Computed values

Zr$_{4}$GeC$_{2}$As (No. 187)
functional: r2SCAN meta-GGA
density of electronic states g(E) within roughly 0.2 eV on either side of the Fermi level: 0.352 states/eV per atom

Mg$_{4}$Rh$_{3}$Cu (No. 139), (100) surface plane, 8.7 Å thick layer
functional: DFT (PBEsol)
density of electronic states g(E) within roughly 0.2 eV on either side of the Fermi level: 0.477 states/eV per atom

SrIrPdGa2 (P4/nmm), (100) surface, 8.7 Å film
functional: DFT (PBEsol)
remark: doubtful
density of electronic states g(E) within roughly 0.2 eV on either side of the Fermi level: 0.459 states/eV per atom

Mo$_{2}$CoB$_{2}$, (100)-oriented slab, roughly 11 Å in thickness, outermost Co sites occupied by Rh
functional: DFT (PBEsol)
density of electronic states g(E) within roughly 0.2 eV on either side of the Fermi level: 0.709 states/eV per atom

MgScPt (No. 62), (001) surface plane, 8.3 Å thick layer
functional: HISS
density of electronic states g(E) within roughly 0.2 eV on either side of the Fermi level: 0.424 states/eV per atom

Mg5Pt3 (I4/mcm), (101) surface, 7.0 Å film
functional: HISS
remark: doubtful
density of electronic states g(E) within roughly 0.2 eV on either side of the Fermi level: 0.317 states/eV per atom

Sc$_{6}$As$_{2}$S (No. 12), (010) surface plane, 3.7 Å thick layer
functional: r2SCAN meta-GGA
density of electronic states g(E) within roughly 0.2 eV on either side of the Fermi level: 1.138 states/eV per atom

ScAgZn2 (Fm-3m), (110) surface, 13.5 Å film
functional: HSE12s
density of electronic states g(E) within roughly 0.2 eV on either side of the Fermi level: 0.291 states/eV per atom